First-principles data

compound & space group & system & measured & functional & remark & result \\
\hline
roquesite (copper indium sulfide) & - & (110) surface plane, 7.9 Å film & CuInS2 (I-42d): ionisation energy 5.05 eV & PBEsol+D3 & - & ionisation energy 5.15 eV \\
(110)-oriented MoGeSi surface & I4mm & 9.2 Å film & - & SevenNet-l3i5 (machine-learned potential) & - & surface energy σ 1.34 J/m^2 \\
(11$\bar{2}$0)-oriented TaNbCN surface & R3m & 4.7 Å film & - & GGA-PBEsol & - & computed bandgap 0.00 eV \\
(100)-oriented In$_{2}$SeS surface & Pmn2$_{1}$ & 4.0 Å film & - & HSE06@PBE & - & electron affinity χ 3.93 eV \\
osmium ruthenium boride (OsRuB$_{4}$) & Pmm2 & - & - & r²SCAN & - & V/N 9.1 Å3/atom \\
Mg2Cd2HgTeSe4 & C2 & - & - & r²SCAN & - & V/N 29.2 Å3/atom \\
vanadium niobium oxide (V$_{3}$NbO$_{10}$) & Amm2 & - & - & GGA-PBE & doubtful & harmonic average of the effective mass of holes over crystal directions 2.013 mₑ \\
(100)-oriented zinc sulfate surface & I$\bar{4}$ & 10.0 Å film & - & HSE06@PBE & - & computed bandgap 6.16 eV \\
Pb$_{6}$Te$_{2}$SeS$_{3}$ & C2/m & - & - & GGA-PBEsol & - & energy relative to the composition-weighted average of Pb$_{2}$TeS and Pb$_{2}$SeS in their R$\bar{3}$m forms 6.633 meV/atom \\
(110)-oriented rock-salt tin selenide surface & Fm$\bar{3}$m & 10.6 Å film & - & GGA-PBEsol & - & surface energy σ 0.47 J/m^2 \\
inverse Heusler Mn2RuSi & F-43m & (110) surface, 4.0 Å film & - & GGA-PBE & - & near-Fermi-level density of states (DOS, window half-width ≈ 0.2 eV) 1.092 states/eV per atom; spin polarization near E$_{F}$ -30.44 %; maximum atom-resolved spin moment 3.500 μ_B \\
HfZrS2Se2 & Cm & sheet, 1 layer & - & HSE06@PBE & - & ionisation energy 6.17 eV \\